Calculated properties

InPtCa2 (P4/mmm) | r2SCAN | Ca 3d PDOS at EF (states/eV/Ca atom) 0.29 | Pt 5d PDOS at EF (states/eV/Pt atom) 0.15 | In 5s PDOS at EF (states/eV/In atom) 0.048 | In 5p PDOS at EF (states/eV/In atom) 0.69
In2AgSr2 (C2/m) | r2SCAN | Sr 4d PDOS at EF (states/eV/Sr atom) 0.48 | Ag 4d PDOS at EF (states/eV/Ag atom) 0.053 | In 5s PDOS at EF (states/eV/In atom) 0.028 | In 5p PDOS at EF (states/eV/In atom) 0.76
SnAu2Mg3 (P4/mmm) | r2SCAN | Au 5d PDOS at EF (states/eV/Au atom) 0.045 | Sn 5s PDOS at EF (states/eV/Sn atom) 0.080 | Sn 5p PDOS at EF (states/eV/Sn atom) 0.45
Ag3PdMg4 (P4/mmm) | r2SCAN | Pd 4d PDOS at EF (states/eV/Pd atom) 0.15 | Ag 4d PDOS at EF (states/eV/Ag atom) 0.025
Au8Mg2Ca (C2/m) | r2SCAN | Ca 3d PDOS at EF (states/eV/Ca atom) 0.29 | Au 5d PDOS at EF (states/eV/Au atom) 0.049
Rh3Sr2Si (R-3m) | r2SCAN | Sr 4d PDOS at EF (states/eV/Sr atom) 0.16 | Rh 4d PDOS at EF (states/eV/Rh atom) 0.53 | Si 3p PDOS at EF (states/eV/Si atom) 0.43
Ba6Pd3Au (P21/m) | r2SCAN | Ba 5d PDOS at EF (states/eV/Ba atom) 0.71 | Pd 4d PDOS at EF (states/eV/Pd atom) 0.046 | Au 5d PDOS at EF (states/eV/Au atom) 0.032
Zr2Ti (Pnma) | r2SCAN | Zr 4d PDOS at EF (states/eV/Zr atom) 0.84 | Ti 3d PDOS at EF (states/eV/Ti atom) 0.87
Pt5Y3 (Cmmm) | r2SCAN | Y 4d PDOS at EF (states/eV/Y atom) 0.30 | Pt 5d PDOS at EF (states/eV/Pt atom) 0.16
In3Ir (Pnma) | r2SCAN | Ir 5d PDOS at EF (states/eV/Ir atom) 0.41 | In 5s PDOS at EF (states/eV/In atom) 0.064 | In 5p PDOS at EF (states/eV/In atom) 0.26
Sn4PdSc (I4/mcm) | r2SCAN | Sc 3d PDOS at EF (states/eV/Sc atom) 0.67 | Pd 4d PDOS at EF (states/eV/Pd atom) 0.21 | Sn 5s PDOS at EF (states/eV/Sn atom) 0.034 | Sn 5p PDOS at EF (states/eV/Sn atom) 0.32
Pu3CuNa4S8 (R-3m) | r2SCAN | Cu 3d PDOS at EF (states/eV/Cu atom) 1.83 | Pu 6d PDOS at EF (states/eV/Pu atom) 0.075 | Pu 5f PDOS at EF (states/eV/Pu atom) 2.43 | S 3p PDOS at EF (states/eV/S atom) 0.23